Calculated properties

| Compound | Symmetry | System | Functional | Remark | Result |
|---|---|---|---|---|---|
| amorphous InGaZnO_x (In/Ga/Zn molar ratio 2/1/1) | - | O atom (bonded to 1 Ga and 3 Zn; 3.82 Å from the defect) at an O vacancy holding two H (charge +2; as one H on metal and a hydroxyl; the missing O was bonded to 1 In, 1 Ga and 1 Zn; nearest metals Ga at 1.8 Å, Zn at 2.1 Å, In at 2.1 Å, Ga at 3.0 Å and Zn at 3.6 Å) | LAK on r²SCAN geometries | such values missed their lab check; a learned potential made the glass; includes a lasting rearrangement of the glass | ¹⁷O C_Q 3.34 MHz |
| cyclo[CH(SiI)CHCHCHCH]* to cyclo[CH(Si)CHCHCHCH]* + I* over Ni-terminated δ-Ni2Si(100) (axes b < a < c) | - | - | harmonic transition-state theory on rev-vdW-DF2 | this method missed its lab check on barriers | log₁₀ of the forward rate constant kf (s⁻¹) at 200 °C 10.8; log₁₀ of the forward rate constant kf (s⁻¹) at 300 °C 11.0; log₁₀ of the forward rate constant kf (s⁻¹) at 400 °C 11.2; log10(k_rev/s⁻¹) at 300 °C, per site at unit coverages 3.6 |
| gaseous AlMe2(iBu) | - | name: isobutyldimethylaluminium | CCSD(T)//ωB97X-D3(BJ) | - | ionisation energy (vertical) 9.23 eV; adiabatic ionization potential 8.31 eV |
| reaction Mo(C6H6)2(g) + 2 SiH3CH3(g) → MoSi2(s) + 2 C6H6(g) + C2H2(g) + 5 H2(g) | - | - | ωB97M(2) with measured sublimation enthalpies and rev-vdW-DF2's formation energy of the solid | the same calculation in ωB97M-V missed its lab check | ΔrH(298 K) 0.62 eV |
| HCl on clean GaN(10-10) | - | coverage 1.01 per nm², reacted: split into Cl (on Ga) and H (on N), 1 Cl-H bond opened | r²SCAN+rVV10 | not checked against measurements | reactive chemisorption energy, gas-phase reference (negative = exothermic) -3.16 eV |
| adsorbed SiH4 on Mo(110) with preadsorbed N(CH3)2 at 4.5 per nm² | - | 1.12 nm² cell | r²SCAN+rVV10//rev-vdW-DF2 | the same calculation in rev-vdW-DF2 missed its lab check on clean surfaces; the layer rearranges into a higher form than its reference, and a lower one may exist; an adsorbed state may be short-lived; it may split as it lands | energy of adsorption (negative = exothermic) -1.29 eV; adsorption energy relative to that on the clean surface (positive = destabilized) 1.50 eV |
| amorphous Ga2O3 | - | O atom (neighbours Ga at 1.84 Å (which has 4 O), Ga at 1.85 Å (4 O), Ga at 1.88 Å (4 O); 3.72 Å from the defect) at an O vacancy holding one H (charge +1; as H on metal; the missing O was bonded to 3 Ga; nearest metals Ga at 1.7 Å, Ga at 1.9 Å, Ga at 2.1 Å, Ga at 3.3 Å and Ga at 3.4 Å) | DFT-r2SCAN | not checked against measurements; a learned potential made the glass; without the cell's charged background, about 0.2 eV higher per unit of positive charge; with the core hole its sign may differ | initial-state chemical shift of the O 1s binding energy from its mean in the defect-free film 0.48 eV; O 1s binding energy shift without final-state effects, relative to the same atom in the absence of the defect 0.61 eV |
| InGaZnO4 (amorphous, quench rate = 270 K/ps) | - | O atom (bonded to 2 Ga and 1 Zn; 3.13 Å from the defect) at an O vacancy (charge +2; the missing O was bonded to 2 In, 1 Ga and 1 Zn; nearest metals In at 2.3 Å, Zn at 2.5 Å, In at 3.0 Å, Ga at 3.3 Å and Ga at 3.4 Å) | LAK on r²SCAN geometries | such values missed their lab check; a learned potential made the glass; includes a lasting rearrangement of the glass | ¹⁷O C_Q 4.64 MHz |
| a C dangling bond (backed by three Si) near the interface of SiO2 on the polar faces of 4H-SiC | - | 0.8 Å into the 4H-SiC from interface 2, the C face, (000-1), of 4H-SiC against SiO2, total charge 0, reaction: C• + HF → C-F + H | HISS | one path at one site in one model; not checked against measurements | initial-state energy, EIS, with the lone neutral dangling bond and HF in the gas phase as the energy zero 0.18 eV; TS energy referenced to the separated reactants, neutral dangling bond and gas-phase HF 3.30 eV; relative energy of the final state (zero: separated neutral dangling bond and HF gas molecule) 2.21 eV; reaction energy for infinitely separated reactants and products 2.15 eV |
| V_N near the interfaces of Si3N4 on polar-terminated GaN | - | 1.4 Å into the amorphous Si3N4 from interface 2, the N face, (000-1), of GaN against Si3N4, at a site bonded to 3 Si | HISS | one site in one model; a metastable level in HSE06; the same calculation in HSE06 missed its lab check | Et − Ev (+1/0), GaN 3.65 eV |
| bare Ru(0001) | - | tricarbonyl(trimethylenemethane)ruthenium adsorbed on a full inhibitor layer of 2,2,6,6-tetramethyl-3,5-heptanedione (enol) (bound by Hthd → C11H19O2* + ½ H2; 1.9 per nm²), less one molecule per cell,, 1.57 nm² cell, gas at 10 Pa | transition-state theory on rev-vdW-DF2//r²SCAN+rVV10 | not checked against measurements; with estimated vibrations | base-10 logarithm of the equilibrium fractional coverage of the intact adsorbate at 250 °C, without reactions -4.3 |
| gas-phase dissociation AlMe(acac)⁺ → Al(acac)⁺ + CH3 | - | acac: acetylacetonato | ωB97M-V//ωB97X-D3(BJ) | not checked against measurements | E_diss at 0 K 3.93 eV |
| bromine adatom layer on the silicon-terminated TaSi2(10-12) surface | - | 1.53 nm² cell | RPBE//rev-vdW-DF2 | not checked against measurements | adlayer formation energy per adsorbate at 0.7/nm², with gas-phase Br2 as the reference state -1.51 eV; adlayer formation energy per adsorbate at 2.6/nm², with gas-phase Br2 as the reference state -1.49 eV; adlayer formation energy per adsorbate at 3.9/nm², with gas-phase Br2 as the reference state -1.44 eV; adlayer formation energy per adsorbate at 5.2/nm², with gas-phase Br2 as the reference state -1.47 eV; adlayer formation energy per adsorbate at 6.5/nm², with gas-phase Br2 as the reference state -1.37 eV |
| substitutional P on one S site with an adjacent S vacancy on the opposite side of free-standing monolayer 2H-MoS2 | - | - | r²SCAN+rVV10 | a lower bound, as the guest's own compounds aren't counted; not checked against measurements | neutral formation energy, Mo-rich, with P from black P 2.05 eV; neutral formation energy, S-rich, with P from black P 4.83 eV |
| gaseous NbCl5(CO)⁺ | - | doublet, cation of: carbonylpentachloroniobium | ωB97X-D3(BJ) | - | ∠(Cl–Nb–Cl)_max 150 ° |
| a single Co adatom on monolayer 1T-HfS2 | - | - | HSE06+D3(BJ)//r²SCAN+rVV10 | the same calculation in r2SCAN+rVV10 missed its lab check on metal adatoms | Ead, free-atom reference (negative for exothermic adsorption) -2.586 eV |
| gas-phase reaction HfCpCl3 + cyclo[OSiH2OSiH2OSiH2] → Hf(OSiH2OSiH2OSiH2Cl)CpCl2 | - | second reactant: a molecular model of a siloxane ring of three Si; surface modeled: silica | PBE0-D3(BJ)//ωB97X-D3(BJ) | not checked against measurements | molar reaction enthalpy ΔrH at T = 298 K -19.8 kJ mol⁻¹ |
| amorphous AlF3 | - | reaction Al* + 3 F* + 2 Zn(C2H5)2(g) → Al vacancy + AlF(C2H5)2(g) + 2 ZnF(C2H5)(g) at a top Al atom (originally bonded to 5 F), 1.39 nm² cell | ωB97M-V//r²SCAN+rVV10 | r2SCAN+rVV10 missed its lab check on which materials etch; one site of one small amorphous model | overall energy of reaction per atom etched 5.55 eV |
| amorphous InGaZnO_x (In/Ga/Zn molar ratio 2/1/2) | - | In atom (bonded to 5 O; to 6 O without the defect; 3.13 Å from the defect) at an O vacancy (charge +2; the missing O was bonded to 2 Ga and 1 Zn; nearest metals Zn at 2.1 Å, Ga at 2.3 Å, Ga at 2.8 Å, Zn at 3.1 Å and In at 3.1 Å) | LAK on r²SCAN geometries | such values missed their lab check, which had only other elements; a learned potential made the glass | ¹¹⁵In NQCC (C_Q) -260 MHz |
| adsorbed NiI on Al/Ni-terminated NiAl(110) | - | - | r²SCAN+rVV10//rev-vdW-DF2 | the same calculation in rev-vdW-DF2 missed its lab check | E_f [reference phases: Ni(s), HI(g), H2(g)] -0.77 eV |
| anatase TiO2 | I41/amd | Mg on Ti's site next to a vacancy of O, charge 0 | DFT-r2SCAN | - | O Bader charge averaged over 2 atoms of the type with the lower signed value among 2 types 4.0 Å from the defect center -1.18 e; O QTAIM charge (single atom, 4.0 Å from the defect centre, higher-valued of 2 site types there) -1.12 e; q_Bader(O) for one atom 4.1 Å from the defect center -1.13 e |
| gas-phase dissociative electron attachment e⁻ + ZnCl(OiPr) → ZnCl⁻ + OiPr | - | - | PBE0-D3(BJ)//ωB97X-D3(BJ) | not checked against measurements | 0 K thermochemical limit for the reaction 1.35 eV |
| gas-phase dissociative ionization e⁻ + ZnMe(iBu) → ZnMe⁺ + iBu + 2 e⁻ | - | - | PBE0-D3(BJ)//ωB97X-D3(BJ) | not checked against measurements | 0 K thermochemical limit for the reaction 10.15 eV |
| Mg/O co-substituted wurtzite AlN (2.08% of cation sites Mg, 2.08% of anion sites O) | - | stress-free, one quasi-random Al47MgN47O cell | DFT-HSE06 | the same calculation in r2SCAN+rVV10 missed its lab check | ε∞ (E ⊥ c) 4.10; ε∞ parallel to c 4.28 |
| the reaction Rh(CH3C(O)CHC(CH2)O)* → Rh* + CH3C(O)CHC(CH2)O* on Si-terminated MnP-type RhSi(011) (axes b < a < c) | - | - | optB88-vdW//rev-vdW-DF2 | this method puts whole depositions too far uphill | ΔE_rxn (species adsorbed separately) 0.00 eV |
| gallium-doped wurtzite AlN (50% of cation sites) | - | stress-free, one quasi-random Al24Ga24N48 cell, single domain | DFT-r2SCAN | not checked against measurements | e33 1.03 C m⁻²; e31 -0.48 C m⁻²; e15 -0.31 C m⁻²; substrate-clamped piezoelectric coefficient (e31,f) -0.74 C m⁻² |
| breakdown of COH already adsorbed on Al/Sc-terminated Al3Sc(111) into OH* and adsorbed C | - | - | RPBE//rev-vdW-DF2 | no saddle, as the path falls straight to the products | proposed-path barrier height above the adsorbed initial state 0.65 eV |
| NbSi2 | P6222 | free-standing 0.66 nm thick (0001) film, 3 atomic layers | RPBE on rescaled r²SCAN geometries | - | DOS at EF 0.784 states/(eV atom) |
| unpassivated Cu(110) surface | - | reaction SiMe3(NMe2) → SiMe3* + NMe2* (dissociative adsorption), 1.08 nm² cell | r²SCAN+rVV10 | - | ZPE contribution to the surface reaction barrier Ea, referenced to the adsorbed reactant -0.06 eV; zero-point vibrational energy (ZPVE) correction to the TS energy, relative to the separated reactants -0.07 eV; ZPE(adsorbed state before reaction) − ZPE(separated reactants) -0.01 eV; zero-point vibrational energy (ZPVE) correction to the reaction energy of the product relative to the separated reactants -0.04 eV |
| the gas-phase dissociative ionization e⁻ + SiF(OMe)2 → SiF(OMe) + OCH3⁺ (rearranged) + 2 e⁻ | - | - | CCSD(T)//ωB97X-D3(BJ) | not checked against measurements | 0 K thermochemical limit for the reaction 9.97 eV |
| cubic CoSi2 | #225 | fluorite-type structure, in shear on (001) along [100], other stresses relaxed | DFT-r2SCAN | - | separation of the neighboring silicon atoms pulled apart most when sheared to 0% strain 2.656 Å; separation of the neighboring silicon atoms pulled apart most when sheared to 1.4% strain 2.681 Å; separation of the neighboring silicon atoms pulled apart most when sheared to 3.5% strain 2.724 Å; separation of the neighboring silicon atoms pulled apart most when sheared to 7% strain 2.821 Å |
| Mg/Si co-doped zinc-blende GaN (4.17% Mg and 4.17% Si, as fractions of cation sites) | - | stress-free, one quasi-random Ga44Mg2Si2N48 cell | DFT-PBEsol | not checked against measurements | energy referenced to the wurtzite polymorph 18.9 meV per formula unit |